## PbSn$_2$C$_3$ (P3m1, #156), In on the Sn site (site 2 of 2), substituted fraction x = 1/8
DFT-PBEsol results
computed gap between the highest occupied and lowest unoccupied levels: 0.000 eV

## SnSi$_5$Ge$_6$ (Pm, #6), B on the Si site (site 4 of 5), substituted fraction x = 1/10
DFT-PBEsol results
computed gap between the highest occupied and lowest unoccupied levels: 0.000 eV

## GaB5As6 (Pmm2), neutral B vacancy (site 3 of 3), 24-atom cell
DFT (r2SCAN) results
computed gap between the highest occupied and lowest unoccupied levels: 0.000 eV

## In$_3$PAsSb (Imm2, #44), Sn on the Sb site, substituted fraction x = 1/5
hybrid DFT (HSE06) results
computed gap between the highest occupied and lowest unoccupied levels: 0.000 eV
total spin moment per cell: 1 μ_B
highest spin moment of any atom: 0.106 μ_B

## GaAlO$_3$, Sn on the Ga site in a sheet, substituted fraction x = 1/7
hybrid DFT (HSE06) results
computed gap between the highest occupied and lowest unoccupied levels: 0.555 eV
total spin moment per cell: 1 μ_B
highest spin moment of any atom: 0.191 μ_B

## In$_3$GaTeSe$_3$ (P3m1, #156), Al on the Ga site, substituted fraction x = 1/4
DFT (LDA) results
computed gap between the highest occupied and lowest unoccupied levels: 0.108 eV

## PbSn$_2$SSe$_2$ (P3m1, #156)
DFT (r2SCAN) results
computed gap between the highest occupied and lowest unoccupied levels: 0.085 eV

## ordered Ge$_{0.75}$Si$_{0.25}$ (P3m1, #156), neutral antisite Ge on the Si sublattice (site 2 of 2), 32-atom host supercell
DFT-PBEsol results
computed gap between the highest occupied and lowest unoccupied levels: 0.116 eV

## HgBrI (P$\bar{4}$m2, #115), Te on the Br site, x_Te = 25%
HSE06@PBE results
computed gap between the highest occupied and lowest unoccupied levels: 0.698 eV
total spin moment per cell: 1 μ_B
highest spin moment of any atom: 0.317 μ_B

## In4TeSeS2 (P3m1)
DFT (LDA) results
computed gap between the highest occupied and lowest unoccupied levels: 0.027 eV

## Si6Ge5Sn (P3m1)
DFT (LDA) results
computed gap between the highest occupied and lowest unoccupied levels: 0.077 eV

## SnTe (R-3m), neutral Te-on-Sn antisite, under +0.75% of biaxial strain in the (0001) plane, 32-atom cell
DFT (r2SCAN) results
computed gap between the highest occupied and lowest unoccupied levels: 0.000 eV

## SnSb$_2$Se$_2$Te$_2$ (R3m, #160)
vdW-DF-C09 results
computed gap between the highest occupied and lowest unoccupied levels: 0.069 eV

## Ga$_2$Al$_4$PAs$_5$ (P3m1, #156), Be on the Al site (site 1 of 4), x_Be = 6.25%
DFT-PBE results
computed gap between the highest occupied and lowest unoccupied levels: 0.000 eV

## ordered CdSe$_{0.5}$Te$_{0.5}$ (R3m, #160)
DFT-PBEsol results
computed gap between the highest occupied and lowest unoccupied levels: 0.030 eV

## TiSnS3Se (P3m1), neutral Sn-on-Ti antisite, 24-atom cell
r²SCAN+D3(BJ) results
computed gap between the highest occupied and lowest unoccupied levels: 0.000 eV

## Ga5Al2Sb7 (Imm2), neutral Al vacancy, 28-atom cell
optB88-vdW results
computed gap between the highest occupied and lowest unoccupied levels: 0.000 eV

## WMoSe$_2$Te$_2$ (P$\bar{6}$m2, #187), Bi on the Te site, biaxial ε$_∥$ = +1.2% on (0001), 25% Bi
rSCAN results
computed gap between the highest occupied and lowest unoccupied levels: 0.000 eV

## ordered Si$_{0.5}$Ge$_{0.5}$ (Cm, #8), Bi on the Ge site (site 2 of 6), x_Bi = 5.56%
DFT-PBEsol results
computed gap between the highest occupied and lowest unoccupied levels: 0.000 eV

## Ge$_2$BiSbTe$_5$ (P1, #1)
DFT-PBEsol results
computed gap between the highest occupied and lowest unoccupied levels: 0.112 eV

## B-type Sc2O3 (C2/m), N substituting for O (site 2 of 5), 1 in 18
PBE0+D3(BJ)-ATM results
computed gap between the highest occupied and lowest unoccupied levels: 3.202 eV
total spin moment per cell: 1 μ_B
highest spin moment of any atom: 0.633 μ_B

## MoWO6 (P4mm), P substituting for O (next to 1 W), under +1.5% of biaxial strain in the (001) plane, 16.7% P
hybrid DFT (HSE06) results
remark: doubtful: the moment doesn't fit the electron count, so bands are partly filled on this k-mesh
computed gap between the highest occupied and lowest unoccupied levels: 0.000 eV
total spin moment per cell: 1.222 μ_B
highest spin moment of any atom: 0.534 μ_B

## ordered GaSe$_{0.875}$S$_{0.125}$ (P1, #1), neutral Se vacancy (site 6 of 7), 32-atom host supercell
HSE06@PBE results
computed gap between the highest occupied and lowest unoccupied levels: 0.683 eV

## InGa$_6$AlN$_8$ (Pm, #6), C on the N site (site 6 of 8), x_C = 12.5%
DFT-PBEsol results
computed gap between the highest occupied and lowest unoccupied levels: 0.000 eV